1. NaSr2CmTi4O12 in P-42m: r²SCAN mean electron effective mass 0.84 m_e
2. KFe2Mo2O10H3 in C2/m: r²SCAN+U mean electron effective mass 4.70 m_e